Formula & Symmetry & System & Method & Remark & Result \\
\hline
HfO2 & Pca2_1, #29 & tantalum atom occupying a hafnium lattice site neighboring a nitrogen atom occupying an oxygen lattice site, lowest-energy configuration for each charge state & HSE06 & the supercell may bias an open shell's anisotropy; not checked against measurements & E_f(strained) − E_f(unstrained) for q = +1 at E_F = E_VBM, hydrostatic ΔV/V_0 = -1.5% -40 meV; E_f(strained) − E_f(unstrained) for q = +1 at E_F = E_VBM, hydrostatic ΔV/V_0 = +1.5% 31 meV; strain-induced shift in formation energy under -2% in-plane biaxial strain on (001), q = +1, E_F = E_VBM -73 meV; strain-induced shift in formation energy under +2% in-plane biaxial strain on (001), q = +1, E_F = E_VBM 43 meV; strain-induced shift in formation energy for charge state q = +1 with E_F at the valence band maximum, uniaxial stress along [100], ε = -1% 6 meV; strain-induced shift in formation energy for charge state q = +1 with E_F at the valence band maximum, uniaxial stress along [100], ε = +1% -12 meV \\
zinc-blende GaAs & F-43m & Ga on As's site next to interstitial Li, in its lowest form at each charge & HSE06 & the spin is unsure & E_f(strained) − E_f(unstrained) for q = +1 at E_F = E_VBM, hydrostatic ΔV/V_0 = -1.5% 106 meV; E_f(strained) − E_f(unstrained) for q = +1 at E_F = E_VBM, hydrostatic ΔV/V_0 = +1.5% -108 meV; strain-induced change in formation energy of the defect in charge state +1 with the Fermi level at the valence band maximum, most favourable orientation, (001) biaxial strain of +2% -81 meV; E_form(ε = -1%) − E_form(ε = 0), uniaxial σ ∥ [110], q = +1, E_F = E_V, lowest-energy orientation 44 meV; E_form(ε = +1%) − E_form(ε = 0), uniaxial σ ∥ [110], q = +1, E_F = E_V, lowest-energy orientation -34 meV \\
4H-SiC & P63mc & C on Si's site next to Sc on Si's site, in its lowest form at each charge & HSE06 & not checked against measurements & E_f(strained) − E_f(unstrained) for q = +1 at E_F = E_VBM, hydrostatic ΔV/V_0 = -1.5% -14 meV; E_f(strained) − E_f(unstrained) for q = +1 at E_F = E_VBM, hydrostatic ΔV/V_0 = +1.5% 4 meV; strain-induced shift in formation energy under -2% in-plane biaxial strain on (001), q = +1, E_F = E_VBM 62 meV; E_form(ε = -1%) − E_form(ε = 0), uniaxial σ ∥ [100], q = +1, E_F = E_V, lowest-energy orientation 29 meV; E_form(ε = +1%) − E_form(ε = 0), uniaxial σ ∥ [100], q = +1, E_F = E_V, lowest-energy orientation -6 meV \\
zinc-blende InP & - & magnesium atom occupying an indium lattice site neighboring a beryllium atom occupying an indium lattice site, lowest-energy configuration for each charge state & HSE06 & the pair may not be bound & E_f(strained) − E_f(unstrained) for q = -2 at E_F = E_VBM, hydrostatic ΔV/V_0 = -1.5% -184 meV; E_f(strained) − E_f(unstrained) for q = -2 at E_F = E_VBM, hydrostatic ΔV/V_0 = +1.5% 171 meV; strain-induced change in formation energy of the defect in charge state -2 with the Fermi level at the valence band maximum, most favourable orientation, (001) biaxial strain of -2% -389 meV; strain-induced change in formation energy of the defect in charge state -2 with the Fermi level at the valence band maximum, most favourable orientation, (001) biaxial strain of +2% -60 meV; E_form(ε = -1%) − E_form(ε = 0), uniaxial σ ∥ [110], q = -2, E_F = E_V, lowest-energy orientation -161 meV; E_form(ε = +1%) − E_form(ε = 0), uniaxial σ ∥ [110], q = -2, E_F = E_V, lowest-energy orientation -17 meV \\
sapphire (Al2O3) & - & aluminum vacancy neighboring a calcium atom occupying an aluminum lattice site, lowest-energy configuration for each charge state & HSE06 & not checked against measurements & E_f(strained) − E_f(unstrained) for q = -2 at E_F = E_VBM, hydrostatic ΔV/V_0 = -1.5% 394 meV; E_f(strained) − E_f(unstrained) for q = -2 at E_F = E_VBM, hydrostatic ΔV/V_0 = +1.5% -413 meV; strain-induced shift in formation energy under -2% in-plane biaxial strain on (001), q = -2, E_F = E_VBM 367 meV; strain-induced shift in formation energy under +2% in-plane biaxial strain on (001), q = -2, E_F = E_VBM -988 meV; E_form(ε = -1%) − E_form(ε = 0), uniaxial σ ∥ [100], q = -2, E_F = E_V, lowest-energy orientation -15 meV; E_form(ε = +1%) − E_form(ε = 0), uniaxial σ ∥ [100], q = -2, E_F = E_V, lowest-energy orientation -250 meV \\
diamond cubic Si & - & substitutional bismuth dopant neighboring a substitutional gold dopant, lowest-energy configuration for each charge state & HSE06 & the spin is unsure & E_f(strained) − E_f(unstrained) for q = +1 at E_F = E_VBM, hydrostatic ΔV/V_0 = -1.5% 172 meV; E_f(strained) − E_f(unstrained) for q = +1 at E_F = E_VBM, hydrostatic ΔV/V_0 = +1.5% -170 meV; strain-induced change in formation energy of the defect in charge state +1 with the Fermi level at the valence band maximum, most favourable orientation, (001) biaxial strain of -2% 99 meV; strain-induced change in formation energy of the defect in charge state +1 with the Fermi level at the valence band maximum, most favourable orientation, (001) biaxial strain of +2% -304 meV; E_form(ε = -1%) − E_form(ε = 0), uniaxial σ ∥ [110], q = +1, E_F = E_V, lowest-energy orientation 39 meV; E_form(ε = +1%) − E_form(ε = 0), uniaxial σ ∥ [110], q = +1, E_F = E_V, lowest-energy orientation -79 meV \\
C & Fd-3m & Be on C's site next to Be on C's site, in its lowest form at each charge & HSE06 & - & ΔE^f (q = 0, hydrostatic, ΔV/V_0 = -1.5%) 256 meV; ΔE^f (q = 0, hydrostatic, ΔV/V_0 = +1.5%) -261 meV; ΔE_f at -2% biaxial strain in the (001) plane, lowest-energy defect orientation, q = 0 529 meV; ΔE_f at +2% biaxial strain in the (001) plane, lowest-energy defect orientation, q = 0 -682 meV; change in defect formation energy at -1% strain under uniaxial stress along [110] for charge state 0, most favorable orientation 56 meV; change in defect formation energy at +1% strain under uniaxial stress along [110] for charge state 0, most favorable orientation -236 meV \\